DFT results

According to DFT-r2SCAN, Rb3(CO3)F [R-3c] has a highest infrared-active longitudinal optical mode frequency of 1439 1/cm.

At the DFT-r2SCAN level, Sr3Sc2O6 [I4/mmm] shows a highest infrared-active longitudinal optical mode frequency of 732 1/cm.

At the r2SCAN and r2SCAN+rVV10 level, C6H12MgO14P2 [P-1] shows a highest infrared-active longitudinal optical mode frequency of 3667 1/cm.

At the r2SCAN+U and HSE06 level, manganese selenate [Pnma] shows a highest infrared-active longitudinal optical mode frequency of 946 1/cm.

According to DFT-r2SCAN, BaBiO2F [P21/m] has a highest infrared-active longitudinal optical mode frequency of 635 1/cm.

According to r2SCAN and r2SCAN+rVV10, Ag2CdSnS4 [I-42m] has a highest infrared-active longitudinal optical mode frequency of 357 1/cm.

According to r2SCAN+U+rVV10 and HSE06, VRe2O9 [Cmc21] has a highest infrared-active longitudinal optical mode frequency of 1084 1/cm.

At the DFT-r2SCAN level, SrTm2O4 [Pnma] shows a highest infrared-active longitudinal optical mode frequency of 630 1/cm.

According to DFT-r2SCAN, DyTiO3Cl [C2/m] has a highest infrared-active longitudinal optical mode frequency of 815 1/cm.

According to DFT-r2SCAN, Sr3BN3 [P4/mmm] has a highest infrared-active longitudinal optical mode frequency of 1738 1/cm.

At the DFT-r2SCAN level, Mg6TiO8 [Fm-3m] shows a highest infrared-active longitudinal optical mode frequency of 736 1/cm.

At the r2SCAN and HSE06 level, orthorhombic lanthanum ytterbium oxide [Pnma] shows a highest infrared-active longitudinal optical mode frequency of 612 1/cm.

At the r2SCAN and r2SCAN+rVV10 level, PbZrO3 [R-3] shows a highest infrared-active longitudinal optical mode frequency of 647 1/cm.

At the r2SCAN+U and HSE06 level, Ga2AlVO6 [C2/c] shows a highest infrared-active longitudinal optical mode frequency of 827 1/cm.

According to r2SCAN+U and HSE06, MgCoO2 [P2_1/m] has a highest infrared-active longitudinal optical mode frequency of 671 1/cm.

At the r2SCAN+U+rVV10 and HSE06 level, Cs3MnBr5 [I4/mcm] shows a highest infrared-active longitudinal optical mode frequency of 251 1/cm.

According to DFT-r2SCAN, CaSbAsO6 [P-31c] has a highest infrared-active longitudinal optical mode frequency of 734 1/cm.

At the DFT-r2SCAN level, lutetium scandate [P6_3/mmc] shows a highest infrared-active longitudinal optical mode frequency of 698 1/cm.

According to r2SCAN and r2SCAN+rVV10, HfGe2F8 [C2/m] has a highest infrared-active longitudinal optical mode frequency of 620 1/cm.

According to DFT-r2SCAN, LaVN3 [P1] has a highest infrared-active longitudinal optical mode frequency of 957 1/cm.

According to DFT-r2SCAN, SrGa4O7 [C2/c] has a highest infrared-active longitudinal optical mode frequency of 854 1/cm.

At the r2SCAN and r2SCAN+rVV10 level, InAlSe3 [Cmc21] shows a highest infrared-active longitudinal optical mode frequency of 420 1/cm.

At the r2SCAN+rVV10 and HSE06 level, KMnP [P4/nmm] shows a highest infrared-active longitudinal optical mode frequency of 323 1/cm.

According to r2SCAN+rVV10 and PBEsol, RbGdSe2 [R-3m] has a highest infrared-active longitudinal optical mode frequency of 197 1/cm.

At the DFT-r2SCAN level, MgSnF4 [P-1] shows a highest infrared-active longitudinal optical mode frequency of 560 1/cm.

According to r2SCAN and r2SCAN+rVV10, KNdTe2 [R-3m] has a highest infrared-active longitudinal optical mode frequency of 168 1/cm.

At the DFT-r2SCAN level, MgGe(BO3)2 [R-3] shows a highest infrared-active longitudinal optical mode frequency of 1431 1/cm.

According to r2SCAN+U and HSE06, CoGeF6 [R-3] has a highest infrared-active longitudinal optical mode frequency of 691 1/cm.

At the r2SCAN and HSE06 level, La3OsO7 [Cmcm] shows a highest infrared-active longitudinal optical mode frequency of 693 1/cm.

At the DFT-r2SCAN level, SrCa2MgF8 [P2/m] shows a highest infrared-active longitudinal optical mode frequency of 497 1/cm.

According to r2SCAN and HSE06, La3MnInS7 [P6_3] has a highest infrared-active longitudinal optical mode frequency of 371 1/cm.

According to DFT-r2SCAN, LiGeBO4 [I-4] has a highest infrared-active longitudinal optical mode frequency of 1095 1/cm.